## cubic rhenium trioxide
HSE06 hybrid DFT results
remark: without LO-TO splitting
top zone-centre optical mode: 720 1/cm

## Bi2ScAlO6 (bismuth scandium aluminum oxide) in #146, (0001) biaxial strain, ε∥ = +1.5%, ε⊥ = 0
DFT (PBEsol) results
energy relative to the unstrained structure: 6.079 meV atom⁻¹
⟨σ∥⟩ (tension positive): 5.086 GPa

## intermetallic Ta4CuAg2 in #65
r2SCAN+rVV10 results
volume: 16.5 A^3/atom

## Heusler MnRh2Si
SevenNet-0 (machine-learned potential) results
remark: without LO-TO splitting
top zone-centre optical mode: 241 1/cm